Computed values

formula & space group & system & theory & result \\
\hline
Ac₄Cu₄O₄SeS₃ & I4mm, #107 & - & HSE & volume 18.5 Å³/atom \\
Y₃RhAl₃Sn₂ & P6̄2m, #189 & (101̄0)-oriented surface, 6.2 Å thin film & r2SCAN+SOC & density of states within about 0.2 eV of the Fermi level 0.665 states/eV per atom \\